{"compound": "Zr5CP3", "space_group": "P63/mcm", "method": "r²SCAN", "formation energy [eV/atom]": -1.26}
{"compound": "Al2NaKH8", "space_group": "R-3m", "method": "r²SCAN", "field gradient Vzz (K) [×10²¹ V/m²]": -0.77, "field gradient's asymmetry (K)": 0.00, "quadrupole coupling size (K) [MHz]": 1.13, "highest NQR line (K) [MHz]": 0.563, "field gradient Vzz (Na) [×10²¹ V/m²]": -0.62, "field gradient's asymmetry (Na)": 0.00}
{"compound": "NpU2Tl3S6", "space_group": "C2/m", "method": "r2SCAN+rVV10", "hole mass (along b) [m_e]": 0.13, "hole mass (along a) [m_e]": 2.5}
{"compound": "Ag6ScY5", "space_group": "Cmmm", "method": "r²SCAN", "field gradient Vzz (Sc) [×10²¹ V/m²]": -0.33, "field gradient's asymmetry (Sc)": 0.24, "quadrupole coupling size (Sc) [MHz]": 1.76, "highest NQR line (Sc) [MHz]": 0.375}
{"compound": "AgMnAuO4", "space_group": "Imma", "method": "r2SCAN+U", "energy above hull [meV/atom]": 112, "density [g/cm³]": 7.97, "formation energy with spin-orbit coupling [eV/atom]": -0.856}
{"compound": "strontium zirconate (SrZrO3)", "space_group": "C2/m", "method": "r²SCAN", "hole mass (at 6° from c) [m_e]": 2.3, "hole mass (at 6° from the normal to the bc plane) [m_e]": 7.4, "hole mass (along b) [m_e]": 9.1}
{"compound": "PdSBr2", "space_group": "P-1", "method": "r2SCAN+rVV10", "electron effective mass [m_e]": 1.00}
{"compound": "weberite-type Na2Te2O7", "method": "r²SCAN", "formation energy [eV/atom]": -1.38}
{"compound": "Sn5Pt3Ca2", "space_group": "Cmc21", "method": "r²SCAN", "states at the Fermi level per eV per atom of its element (Ca 3d)": 0.19, "states at the Fermi level per eV per atom of its element (Pt 5d)": 0.14, "states at the Fermi level per eV per atom of its element (Sn 5s)": 0.045, "states at the Fermi level per eV per atom of its element (Sn 5p)": 0.24}
{"compound": "Bi4SnY5", "space_group": "I4/m", "method": "r2SCAN+rVV10", "electrons per atom (filled shells, Y 4d)": 1.9, "electrons per atom (filled shells, Sn 5s)": 1.4, "band centre from the Fermi level (filled shells, Sn 5s) [eV]": -6.72, "electrons per atom (filled shells, Sn 5p)": 3.2, "band centre from the Fermi level (filled shells, Sn 5p) [eV]": -1.08, "electrons per atom (filled shells, Bi 6s)": 1.6}
{"compound": "La6O5N", "space_group": "C2/m", "method": "r²SCAN", "elastic constant (C46) [GPa]": 17.8}
{"compound": "CaIrZn3", "space_group": "Cmcm", "method": "r²SCAN", "colour CIELAB (L*)": 77, "colour CIELAB (a*)": 1, "colour CIELAB (b*)": 1, "colour CIELAB (C*)": 1}
{"compound": "Pd5Rh4V4", "space_group": "I4/m", "method": "r²SCAN", "Curie temperature [K]": 82, "mean field temperature [K]": 175, "Curie Weiss temperature [K]": 175, "magnon bandwidth [meV]": 212}
{"compound": "Au2Ca3", "space_group": "P4/mbm", "method": "r²SCAN", "states at the Fermi level per eV per atom of its element (Ca 3d)": 0.57, "states at the Fermi level per eV per atom of its element (Au 5d)": 0.042}
{"compound": "BiY7Se5", "space_group": "Cmcm", "method": "r2SCAN+rVV10", "mean Bader charge (Y) [e]": 1.50, "mean Bader charge (Bi) [e]": -2.12, "mean Bader charge (Se) [e]": -1.68}
{"compound": "AgPd4Sc5", "space_group": "P4/mmm", "method": "r²SCAN", "volume [Å³/atom]": 18.3}